First-principles data

When CoSO3·5H2O (space group P1) is calculated with r2SCAN+rVV10, the volume is 8.1 Å³/atom.
When Li5NbO4 (space group #13) is calculated with r2SCAN, the volume is 8.7 Å³/atom.
When SrBiCoSbO6 (space group R3) is calculated with r2SCAN+U, the volume is 12.9 Å³/atom.
We ran r2SCAN+rVV10 on NpPd2Sb (space group P4/mmm) and found that its volume is 20.4 Å³/atom.
We ran r2SCAN on KLiO2 (space group Cmme) and found that its volume is 12.4 Å³/atom.
When Mn7OsIr2Ga2 (space group #115) is calculated with r2SCAN, the volume is 13.8 Å³/atom.
We ran r2SCAN on ordered ScSn0.5Ge0.5 (space group #11) and found that its volume is 21.4 Å³/atom.
When ErCoGe (space group P63mc) is calculated with r2SCAN, the volume is 17.9 Å³/atom.
We ran PBEsol on NiPd8B (space group #12) and found that its volume is 13.6 Å³/atom.
We ran r2SCAN on InAlO (space group #9) (no spin) and found that its volume is 16.9 Å³/atom.
We ran r2SCAN+rVV10 on ScVAsSe2 (space group #129) and found that its volume is 23.3 Å³/atom.
When Ca2ZrO3 (space group I4/mmm) is calculated with r2SCAN, the volume is 12.9 Å³/atom.
We ran r2SCAN on Ba2LaTaO6 (space group #14) and found that its volume is 16.2 Å³/atom.
When ordered NiSb0.25As0.75 (space group #164) is calculated with PBEsol, the volume is 14.7 Å³/atom.
When LiInPo2 (space group #122) is calculated with r2SCAN+rVV10, the volume is 35.5 Å³/atom.
We ran r2SCAN+rVV10 on Cu2Hg2SnSe5 (space group #18) and found that its volume is 25.1 Å³/atom.